We ran DFT (r2SCAN) on B4CO4 (space group I-4) (at 5 GPa) and found that its relative volume variation is -1.804 %.
We ran DFT (LDA) on PtCu2 (space group I4/mmm, no. 139) and found that its DOS within ~0.2 eV of EF is 0.353 states/eV per atom and its average Fermi velocity is 8.182 10⁵ m/s.
When Ti5Mo (space group Cmmm, no. 65) is calculated with hybrid DFT (HSE06) (remark: without LO-TO splitting), the ω_max(Γ) is 281 1/cm.
We ran DFT-PBEsol on KAlSeTe (space group I212121, no. 24) (remark: without LO-TO splitting) and found that its ω_max(Γ) is 370 1/cm.
We ran PET-MAD-S 1.6+D3(BJ) (machine-learned potential) on In2Ga6Se7S (space group P3m1) (-0.5% biaxial strain in the (0001) plane) (remark: without LO-TO splitting) and found that its ω_max(Γ) is 325 1/cm.
When NaZnTeH (space group R-3m, no. 166) is calculated with optB86b-vdW, the ΔEf is -0.4 eV per atom.
We ran DFT-PBEsol on W2CuAl5 (space group P4/mmm, no. 123) and found that its mean atomic volume is 14 A^3/atom.
When dilithium oxide (space group P42/mnm, no. 136) (-3.6% biaxial strain in the (110) plane) is calculated with hybrid DFT (HSE06), the theoretical lowest direct bandgap is 5.026 eV.
We ran MACE-MPA-0 (machine-learned potential) on TiSiC2 (space group P63mc, no. 186) and found that its mean atomic volume is 12 A^3/atom.
We ran HSE12+SOC on SrAuZn2Ga (space group Imm2, no. 44) (on the lattice of SrCuZn2Ga) and found that its DOS within ~0.2 eV of EF is 0.377 states/eV per atom.
When K2HgSiSe4 (space group I-42m, no. 121) is calculated with DFT (LDA), the hole effective mass (harmonic mean over directions) is 0.942 m_0.
When CrAs2 (space group P-6m2) is calculated with PET-OMat-S+D3(BJ) (machine-learned potential), the mean atomic volume is 17 A^3/atom.
When NbVTa2 (space group Fm-3m) (on the lattice of NbVMo2) is calculated with rev-vdW-DF2, the theoretical energy gap is 0.0 eV.
When L12 TiAl3 (space group Pm-3m) (-0.5% biaxial strain in the (001) plane) is calculated with hybrid DFT (HSE06), the lowest zone-centre optic mode frequency (negative when imaginary) is 268.1 1/cm.
We ran DFT-PBEsol on Ba2SrMg2As4 (space group C2/m, no. 12) and found that its mean atomic volume is 28 A^3/atom.
When CuScBiCrO6 (space group Cm, no. 8) is calculated with LDA+U (remark: doubtful: the gap is so narrow that the bands may be crossed or inverted), the theoretical energy gap is 0.1 eV.
We ran DFT-PBEsol on FrNaHgS2 (space group I-4m2, no. 119) (remark: doubtful) and found that its static dielectric constant ε0 is 16.
When TaCu2In (space group Fm-3m, no. 225) (on the lattice of TaOs2In) is calculated with hybrid DFT (HSE06), the DOS within ~0.2 eV of EF is 0.377 states/eV per atom and the average Fermi velocity is 4.671 10⁵ m/s.
When CaCdVO4 (space group Cm, no. 8) is calculated with revPBE0, the magnetic moment is 0.1 Bohr magnetons per atom.
When WNi4 (space group I4/mmm, no. 139) is calculated with DFT (LDA), the magnetic moment is 0.2 Bohr magnetons per atom.
We ran DFT (r2SCAN) on MgCdTe2 (space group R3m, no. 160) and found that its ρ_calc is 4.714 g/cc, its average nearest-neighbour interatomic distance is 2.809 Å, its lattice parameter along the a axis is 4.609 Å, its length of lattice vector c is 22.51 Å and its avg. NN distance at the Te site (4 neighbors) is 2.820 Å.
We ran LAK on antiperovskite Co3CuN and found that its magnetic moment is 1.0 Bohr magnetons per atom.
We ran DFT (r2SCAN) on Mn3Co (space group Pm-3m, no. 221) (on the lattice of Mn3Ir) and found that its average nearest-neighbour interatomic distance is 2.766 Å and its avg. NN distance at the Co site (12 neighbors) is 2.766 Å.
We ran DFT-PBEsol on MoSTe (space group F-43m, no. 216) and found that its DOS within ~0.4 eV of EF is 0.648 states/eV per atom.